Computed values

According to harmonic transition-state theory on rev-vdW-DF2, the elementary step HCOOH* ⟶ CHOH* + O* on a Ru(10-15) surface precovered with 4-isopropyltoluene at 0.6 nm⁻² (1.69 nm² cell, cymene: p-cymene) (remark: this method missed its lab check on clean surfaces' barriers; the barrier may be far too high, as the path may not begin at the reactant's lowest pose; the search may have missed a lower arrangement of the layer; any barrier to entering the layer is left out) has a log10 of the probability of reaction per impinging gas molecule at 300 °C, provided the layer does not block it of -0.3.
According to harmonic transition-state theory on r2SCAN+rVV10//rev-vdW-DF2, the reaction HCHO* → HCO* + H* on Rh(111) precovered with 11.9 F per nm² (1.01 nm² cell) (remark: the same calculation in rev-vdW-DF2 missed its lab check on clean surfaces' barriers; the barrier may be too high, as the path starts above the reactants' lowest state; any barrier to entering the layer is left out; only an estimate, as no saddle converged; the slab's lower magnetic state isn't used) has a log10 of the probability of reaction per impinging gas molecule at 300 °C, provided the layer does not block it of -1.8.
At the harmonic transition-state theory on rev-vdW-DF2 level, the dissociation of adsorbed (CH3)2NNH2 to adsorbed N(CH3)2 and NH2 on the Mo(110) surface with PF3 preadsorbed at a coverage of 3.6 nm⁻² (A = 1.12 nm²) (remark: this method missed its lab check on clean surfaces' barriers; any barrier to entering the layer is left out; may be too fast, as any rise to the separated fragments isn't counted) shows a log10 of the probability of reaction per impinging gas molecule at 300 °C, provided the layer does not block it of 0.0.
According to harmonic transition-state theory on r2SCAN+rVV10//rev-vdW-DF2, the reaction PtCl2(CO)2* → PtCl2(CO)* + CO* on Si-terminated PtSi(011) (axes b < a < c) precovered with 17.7 Pt per nm² (A = 1.58 nm²) (remark: the same calculation in rev-vdW-DF2 missed its lab check on clean surfaces' barriers; the surface itself rearranges; may be too fast, as any rise to the separated fragments isn't counted) has a common logarithm of the reaction probability per molecule striking the surface from the gas at 300 °C of 0.0.